Calculated properties

With r2SCAN+rVV10, we obtain for SrScRh₃Sn₂ [No. 129] a bulk modulus of 86 GPa.

Calculations on Cr2Te4O11 [P21/c] with r²SCAN yield a bulk modulus of 59 GPa.

Calculations on Ti₃O [No. 149] with r²SCAN yield a bulk modulus of 166 GPa.

Calculations on Sc₄TiTaC₅ [No. 8] with r²SCAN yield a bulk modulus of 162 GPa.

Calculations on ZrMnSi [P-62m] with r²SCAN yield a bulk modulus of 128 GPa.

Measurements on Ga2O3 (β, C2/m) find a bulk modulus of 202 GPa. With PBEsol, we obtain for Ga2O3 [Pnma] a bulk modulus of 171 GPa.

Experimentally, ZrO2 (Pbca) has a bulk modulus of 220 GPa (orthorhombic-I, powder, isothermal, high-pressure phase, extrapolated to zero pressure, K' assumed 5, diamond anvil cell XRD). With r²SCAN, we obtain for zirconium dioxide [No. 61] a bulk modulus of 181 GPa.

Calculations on IrOsSbTeS₂ [No. 29] with r2SCAN+rVV10 yield a bulk modulus of 164 GPa.

With r²SCAN, we obtain for Li4NiSn4O12 [P21] a bulk modulus of 106 GPa.

Calculations on Ti₂Cd₂B₃ [No. 166] with r2SCAN+rVV10 yield a bulk modulus of 144 GPa.

Calculations on ScGaO₃ [No. 62] with r2SCAN+rVV10 yield a bulk modulus of 164 GPa.

With r²SCAN, we obtain for NiTi11O24 [C2/m] a bulk modulus of 192 GPa.